Sc2AsBi (space group P4/mmm) / MACE-MPA-0 (machine-learned potential) / isotropic shear modulus μ (Hill approximation): 43.21 GPa / polycrystalline Young's modulus (Hill): 107.5 GPa / C11: 123.8 GPa / C12: 57.48 GPa / C13: 28.02 GPa / C33: 154.3 GPa